DFT results

Calculations on ilmenite-type NaNbO3 [#148] with r²SCAN yield a theoretical density of 4.25 g/cm3, a formation energy ΔE_cp relative to the most competing phases of -49 meV atom⁻¹ and a cohesion energy of 5.95 eV atom⁻¹. Measurements on NaNbO3 (natroniobite) find a density of 4.4 g/cm³ (natural mineral, specific gravity).
With r²SCAN, we obtain for La4O4TeF2 [#139] a theoretical density of 6.24 g/cm3, a formation energy ΔE_cp relative to the most competing phases of 2 meV atom⁻¹ and a cohesion energy of 6.60 eV atom⁻¹.
With r²SCAN, we obtain for KCdZn2(BO3)2F [#163] a theoretical density of 4.21 g/cm3, a formation energy ΔE_cp relative to the most competing phases of -15 meV atom⁻¹ and a cohesion energy of 4.90 eV atom⁻¹.
Calculations on LaBi7Sc8O24 [#146] with r²SCAN yield a theoretical density of 7.09 g/cm3 and a cohesion energy of 5.71 eV atom⁻¹.
With r2SCAN+D4, we obtain for alpha-GeTe [#160] a theoretical density of 5.94 g/cm3. As measured, it has a density of 6.2 g/cm³.
With r²SCAN, we obtain for PdPt4 [R-3m] a theoretical density of 19.34 g/cm3, a formation energy ΔE_cp relative to the most competing phases of 18 meV atom⁻¹, a cohesion energy of 5.37 eV atom⁻¹ and a density of states at the Fermi level of 1.63 per eV per atom.
With r²SCAN, we obtain for LaIr2O6 [#162] a theoretical density of 8.38 g/cm3, a formation energy ΔE_cp relative to the most competing phases of 56 meV atom⁻¹ and a cohesion energy of 5.57 eV atom⁻¹.
With r2SCAN+U, we obtain for NiTi7V7O24(PO4) [#1] a theoretical density of 3.83 g/cm3 and a formation energy ΔE_cp relative to the most competing phases of 84 meV atom⁻¹.
With r²SCAN, we obtain for Mo5SiB2 [I4/mcm] a theoretical density of 8.74 g/cm3, a formation energy ΔE_cp relative to the most competing phases of 3 meV atom⁻¹, a cohesion energy of 6.07 eV atom⁻¹ and a density of states at the Fermi level of 0.57 per eV per atom. Experimentally, it has a density of 8.8 g/cm³ (T2, tetragonal D8).
With r2SCAN+rVV10, we obtain for Ge2S3F [#146] a theoretical density of 3.39 g/cm3, a formation energy ΔE_cp relative to the most competing phases of 193 meV atom⁻¹ and a cohesion energy of 3.70 eV atom⁻¹.
With SCAN, we obtain for orthorhombic YAlO3 a theoretical density of 5.37 g/cm3. In the lab, it shows a density of 5.37 g/cm³ (298 K, Ce-activated).
Calculations on ZrVSi [I4/mmm] with r²SCAN yield a theoretical density of 5.73 g/cm3, a cohesion energy of 5.81 eV atom⁻¹ and a density of states at the Fermi level of 0.424 per eV per atom.
Calculations on WTeO6 [P-3m1] with r2SCAN+U yield a theoretical density of 6.04 g/cm3 and a formation energy ΔE_cp relative to the most competing phases of 31 meV atom⁻¹.
With r²SCAN, we obtain for HfOsIrAl [#216] a theoretical density of 15.87 g/cm3 and a cohesion energy of 7.20 eV atom⁻¹.
Calculations on CsAsSeS5 [#1] with r2SCAN+rVV10 yield a theoretical density of 3.13 g/cm3, a formation energy ΔE_cp relative to the most competing phases of 24 meV atom⁻¹ and a cohesion energy of 3.14 eV atom⁻¹.
Calculations on Ca5LaNi9 [#157] with r2SCAN+rVV10 yield a theoretical density of 4.34 g/cm3, a formation energy ΔE_cp relative to the most competing phases of 57 meV atom⁻¹, a cohesion energy of 4.05 eV atom⁻¹ and a density of states at the Fermi level of 0.75 per eV per atom.
Calculations on Mn15O16 [#71] with r2SCAN+U yield a theoretical density of 5.19 g/cm3 and a formation energy ΔE_cp relative to the most competing phases of 22 meV atom⁻¹.
With r²SCAN, we obtain for Pb2HfO4 [#135] a theoretical density of 8.64 g/cm3, a formation energy ΔE_cp relative to the most competing phases of 16 meV atom⁻¹ and a cohesion energy of 5.66 eV atom⁻¹.
With r2SCAN+rVV10, we obtain for MnP-type IrSi [Pnma] a theoretical density of 13.05 g/cm3, a formation energy ΔE_cp relative to the most competing phases of -31 meV atom⁻¹, a cohesion energy of 6.93 eV atom⁻¹ and a density of states at the Fermi level of 0.34 per eV per atom. Experiment gives IrSi (Pnma) a density of 13.1 g/cm³.
Calculations on KAg2SbS4 [#121] with r2SCAN+rVV10 yield a theoretical density of 4.26 g/cm3, a formation energy ΔE_cp relative to the most competing phases of 8 meV atom⁻¹ and a cohesion energy of 3.27 eV atom⁻¹.
With r2SCAN+rVV10, we obtain for RbCuBeTe2 [#119] a theoretical density of 5.29 g/cm3, a formation energy ΔE_cp relative to the most competing phases of 51 meV atom⁻¹ and a cohesion energy of 3.33 eV atom⁻¹.
With r²SCAN, we obtain for Bi9VO16 [P-4] a theoretical density of 8.43 g/cm3 and a cohesion energy of 4.17 eV atom⁻¹.
Calculations on La2NiSi [#26] with r²SCAN yield a theoretical density of 6.26 g/cm3, a formation energy ΔE_cp relative to the most competing phases of 38 meV atom⁻¹, a cohesion energy of 4.86 eV atom⁻¹ and a density of states at the Fermi level of 0.57 per eV per atom.
With r2SCAN+U, we obtain for CuScTi11O24 [#2] a theoretical density of 3.98 g/cm3 and a formation energy ΔE_cp relative to the most competing phases of 34 meV atom⁻¹.
With r2SCAN+rVV10, we obtain for HgBeTe2 [#122] a theoretical density of 6.97 g/cm3, a formation energy ΔE_cp relative to the most competing phases of 13 meV atom⁻¹ and a cohesion energy of 2.71 eV atom⁻¹.
With r²SCAN, we obtain for LiPt3Cu [P3m1] a theoretical density of 15.53 g/cm3, a formation energy ΔE_cp relative to the most competing phases of 82 meV atom⁻¹, a cohesion energy of 4.82 eV atom⁻¹ and a density of states at the Fermi level of 0.45 per eV per atom.
With r2SCAN+rVV10, we obtain for InGa3Sb2As2 [#4] a theoretical density of 5.59 g/cm3, a formation energy ΔE_cp relative to the most competing phases of 43 meV atom⁻¹ and a cohesion energy of 3.21 eV atom⁻¹.
Calculations on KBa7Bi2SbTe3 [P1] with r2SCAN+rVV10 yield a theoretical density of 5.55 g/cm3, a formation energy ΔE_cp relative to the most competing phases of 18 meV atom⁻¹ and a cohesion energy of 3.83 eV atom⁻¹.
With r2SCAN+rVV10, we obtain for K3SbH2 [#99] a theoretical density of 2.53 g/cm3 and a cohesion energy of 2.13 eV atom⁻¹.
Calculations on PaPtAl [F-43m] with r²SCAN yield a theoretical density of 10.96 g/cm3, a formation energy ΔE_cp relative to the most competing phases of 191 meV atom⁻¹ and a cohesion energy of 5.99 eV atom⁻¹.
Calculations on SrLaPrCo2ThO8 [#99] with HSE06 yield a theoretical density of 7.09 g/cm3 and a formation energy ΔE_cp relative to the most competing phases of 40 meV atom⁻¹.
With r²SCAN, we obtain for Ir2B [#194] a theoretical density of 18.50 g/cm3, a cohesion energy of 6.98 eV atom⁻¹ and a density of states at the Fermi level of 0.567 per eV per atom.